Y4Au9Al13 (P-6m2) by r2SCAN → position of the reflectivity dip 530 nm, reflectivity at the dip wavelength 48 %
Y2PtZn (Fm-3m) by r2SCAN → position of the reflectivity dip 480 nm, reflectivity at the dip wavelength 27 %
LiRhH3 (Pm-3m) by r2SCAN → position of the reflectivity dip 500 nm, reflectivity at the dip wavelength 38 %
Sc4RuTe (P21/m) by r2SCAN → position of the reflectivity dip 500 nm, reflectivity at the dip wavelength 42 %
B1 C1 Y1 (No. 12) by r2SCAN → position of the reflectivity dip 430 nm, reflectivity at the dip wavelength 26 %
Au2 Sn1 Sr3 (No. 123) by r2SCAN → position of the reflectivity dip 440 nm, reflectivity at the dip wavelength 33 %
Mo5 Sn1 V6 (No. 71) by r2SCAN → position of the reflectivity dip 400 nm, reflectivity at the dip wavelength 56 %
BaMgPdSn2 (P4/nmm) by r2SCAN → position of the reflectivity dip 440 nm, reflectivity at the dip wavelength 38 %
Mg4 Zr1 (No. 139) by r2SCAN → position of the reflectivity dip 650 nm, reflectivity at the dip wavelength 63 %
Sc1 Zn5 (No. 12) by r2SCAN → position of the reflectivity dip 490 nm, reflectivity at the dip wavelength 52 %
Ba3 Mg4 Y1 (No. 123) by r2SCAN → position of the reflectivity dip 630 nm, reflectivity at the dip wavelength 47 %
TiRh4Ir (Cmmm) by r2SCAN → position of the reflectivity dip 520 nm, reflectivity at the dip wavelength 68 %
SnMo6S8 Chevrel phase by r2SCAN → position of the reflectivity dip 690 nm, reflectivity at the dip wavelength 41 %
Bi1 C1 Ge1 Sc4 (No. 63) by r2SCAN → position of the reflectivity dip 480 nm, reflectivity at the dip wavelength 40 %
Ca1 Mg6 Ni6 (No. 71) by r2SCAN → position of the reflectivity dip 480 nm, reflectivity at the dip wavelength 44 %
BaNiAl (P213) by r2SCAN → position of the reflectivity dip 420 nm, reflectivity at the dip wavelength 43 %
Au1 In1 Pd2 Sc4 (No. 166) by r2SCAN → position of the reflectivity dip 440 nm, reflectivity at the dip wavelength 32 %
Ge1 P3 Pd4 Sr2 (No. 115) by r2SCAN → position of the reflectivity dip 410 nm, reflectivity at the dip wavelength 19 %
Al6 Co1 (No. 63) by r2SCAN → position of the reflectivity dip 460 nm, reflectivity at the dip wavelength 64 %
Sc6 Se8 Y1 (No. 225) by r2SCAN → position of the reflectivity dip 590 nm, reflectivity at the dip wavelength 4 %
Al1 C1 Y1 (No. 63) by r2SCAN+rVV10 → position of the reflectivity dip 490 nm, reflectivity at the dip wavelength 39 %
Hf2 Ir1 Pt5 (No. 55) by r2SCAN → position of the reflectivity dip 540 nm, reflectivity at the dip wavelength 49 %
Re3 Ti1 V2 (No. 123) by r2SCAN → position of the reflectivity dip 390 nm, reflectivity at the dip wavelength 51 %
ordered MgIn0.5Ga0.5 (No. 123) by r2SCAN → position of the reflectivity dip 630 nm, reflectivity at the dip wavelength 67 %
C2 Hf4 P1 Sb1 (No. 187) by r2SCAN → position of the reflectivity dip 390 nm, reflectivity at the dip wavelength 36 %
La3Ga4Si2 (C2/m) by r2SCAN → position of the reflectivity dip 490 nm, reflectivity at the dip wavelength 41 %
Au1 Ga1 In1 (No. 216) by r2SCAN → position of the reflectivity dip 670 nm, reflectivity at the dip wavelength 57 %
N1 O1 Ti3 (No. 161) by r2SCAN → position of the reflectivity dip 490 nm, reflectivity at the dip wavelength 48 %
antiperovskite Ca3AuN by r2SCAN → position of the reflectivity dip 580 nm, reflectivity at the dip wavelength 10 %
Ga1 Mn7 N2 (No. 123) by r2SCAN → position of the reflectivity dip 450 nm, reflectivity at the dip wavelength 40 %
Ga6 Ir1 Mg2 (No. 164) by r2SCAN → position of the reflectivity dip 460 nm, reflectivity at the dip wavelength 55 %
Ba1 Cu1 Zn2 (No. 166) by r2SCAN → position of the reflectivity dip 420 nm, reflectivity at the dip wavelength 27 %